Crystal & Symmetry & Theory & Result \\
\hline
orthorhombic calcium selenite (CaSeO$_{3}$) & No. 62 & r2SCAN & b-axis electron effective mass 1.5 m_0; electron mass parallel to the a-axis 2.3 m_0; electron effective mass along c 2.4 m_0 \\
orthorhombic Rb$_{2}$HgPb & No. 63 & r2SCAN & electron mass parallel to the a-axis 0.42 m_0; electron effective mass along c 0.78 m_0; b-axis electron effective mass 0.90 m_0 \\
triclinic C$_{2}$H$_{6}$MnO$_{6}$P$_{2}$ & No. 2 & r2SCAN+rVV10 & m$_{e}$* at 4° from [1$\bar{1}$0] 3.6 m_0 \\
monoclinic CsTlGeOSe$_{2}$ & No. 12 & r2SCAN+rVV10 & effective mass of electrons at an angle of 2° to the crystallographic a axis 0.42 m_0; effective electron mass at 2° to the ab-plane normal 0.76 m_0; b-axis electron effective mass 3.9 m_0 \\
trigonal LiTlPbCl$_{6}$ & No. 163 & r2SCAN+rVV10 & conduction-band effective mass parallel to the ab plane 1.9 m_0; electron effective mass along c 2.0 m_0 \\
Cs4AsBr & C2/c & r2SCAN+rVV10 & m$_{e}$* at 3° from [10$\bar{1}$] 0.24 m_0; b-axis electron effective mass 0.25 m_0; effective electron mass at 21° to the ab-plane normal 0.32 m_0 \\
CaMg30ZnO32 & P4/mmm & r2SCAN & conduction-band effective mass parallel to the ab plane 0.38 m_0; electron effective mass along c 0.37 m_0 \\
BaZr(AsO4)2 & P-3 & r2SCAN & conduction-band effective mass parallel to the ab plane 1.4 m_0; electron effective mass along c 5.1 m_0 \\
RbAu4TlP2 & I-4 & r2SCAN+rVV10 & conduction-band effective mass parallel to the ab plane 0.62 m_0; electron effective mass along c 0.52 m_0 \\
triclinic C$_{18}$H$_{34}$MnN$_{4}$O$_{14}$ & No. 2 & r2SCAN+rVV10 & m$_{e}$* at 7° from [1$\bar{1}$0] 3.9 m_0; m$_{e}$* at 20° from [110] 8.4 m_0 \\
rhombohedral Ba$_{2}$LuBiO$_{6}$ & No. 148 & r2SCAN & conduction-band effective mass parallel to the ab plane 0.39 m_0; electron effective mass along c 0.37 m_0 \\
rhombohedral NaDyIn$_{2}$Cl$_{6}$ & No. 146 & r2SCAN+rVV10 & conduction-band effective mass parallel to the ab plane 1.3 m_0; electron effective mass along c 0.48 m_0 \\
monoclinic Sr$_{2}$YVO$_{6}$ & No. 12 & r2SCAN & b-axis electron effective mass 0.91 m_0; conduction-band effective mass at 4° from the c axis 1.0 m_0; m$_{e}$* at 4° from the (100) plane normal 2.3 m_0 \\
rhombohedral Al$_{7}$Se$_{10}$ & No. 155 & r2SCAN+rVV10 & conduction-band effective mass parallel to the ab plane 1.5 m_0; electron effective mass along c 0.41 m_0 \\
orthorhombic Sr$_{2}$InAlS$_{5}$ & No. 36 & r2SCAN & electron mass parallel to the a-axis 0.28 m_0; b-axis electron effective mass 0.50 m_0; electron effective mass along c 0.68 m_0 \\
MgMn4O8 & Pc & r2SCAN+U & b-axis electron effective mass 1.1 m_0; conduction-band effective mass at 9° from the c axis 1.2 m_0; m$_{e}$* at 9° from the (100) plane normal 1.4 m_0 \\